Calculated properties

## crystalline MoTc on amorphous HfO2
r²SCAN results
remark: a learned potential made the glass
work function of the parted electrode: 3.981 eV
unrelaxed work of separation: 2.238 J/m²

## largely disordered HfOs on amorphous HfO2
r²SCAN results
remark: a learned potential made the glass
work function of the parted electrode: 3.772 eV
unrelaxed work of separation: 4.784 J/m²

## crystalline Mo3Mg/a-ZrO2 gate stack, with 7 O/nm² at the interface
r²SCAN results
remark: a learned potential made the glass
work function of the parted electrode: 4.290 eV
unrelaxed work of separation: 3.422 J/m²

## crystalline MoTaN2/a-HfSiO4 gate stack, with 2 O/nm² at the interface
r²SCAN results
remark: a learned potential made the glass
work function of the parted electrode: 4.466 eV
unrelaxed work of separation: 2.163 J/m²

## largely disordered Ti3Pb/a-HfO2 gate stack
r²SCAN results
remark: a learned potential made the glass
work function of the parted electrode: 3.656 eV
unrelaxed work of separation: 3.259 J/m²

## largely disordered Mo3Ca on amorphous Al2O3 with 7 O/nm² between them
r²SCAN results
remark: a learned potential made the glass
work function of the parted electrode: 3.088 eV

## crystalline Mo3WN4/a-ZrO2 gate stack, with 4.5 O/nm² at the interface
r²SCAN results
remark: a learned potential made the glass
work function of the parted electrode: 5.864 eV

## crystalline Cr3V/a-ZrO2 gate stack, with 7 O/nm² at the interface
r²SCAN results
remark: a learned potential made the glass
work function of the parted electrode: 5.537 eV
unrelaxed work of separation: 3.457 J/m²

## Ti3Hf/a-HfO2 gate stack
r²SCAN results
remark: a learned potential made the glass
work function of the parted electrode: 3.539 eV
unrelaxed work of separation: 4.091 J/m²

## largely disordered La3Ir on amorphous Al2O3 with 2 O/nm² between them
r²SCAN results
remark: a learned potential made the glass
work function of the parted electrode: 2.783 eV
unrelaxed work of separation: 3.451 J/m²

## BePd/a-ZrO2 gate stack
r²SCAN results
remark: a learned potential made the glass
work function of the parted electrode: 4.240 eV
unrelaxed work of separation: 2.243 J/m²

## crystalline HfWN2 on amorphous Al2O3 with 4.5 O/nm² between them
r²SCAN results
remark: a learned potential made the glass
work function of the parted electrode: 5.610 eV

## largely disordered Au3Cr on amorphous ZrO2 with 2 O/nm² between them
r²SCAN results
remark: a learned potential made the glass
work function of the parted electrode: 5.392 eV
unrelaxed work of separation: 2.695 J/m²

## crystalline IrPt/a-ZrO2 gate stack, with 4.5 O/nm² at the interface
r²SCAN results
remark: a learned potential made the glass
work function of the parted electrode: 6.434 eV
unrelaxed work of separation: 2.313 J/m²

## Tc3Ir on amorphous ZrO2
r²SCAN results
remark: a learned potential made the glass
work function of the parted electrode: 4.401 eV
unrelaxed work of separation: 2.617 J/m²

## crystalline HfTiC2 on amorphous Al2O3 with 4.5 O/nm² between them
r²SCAN results
remark: a learned potential made the glass
work function of the parted electrode: 4.587 eV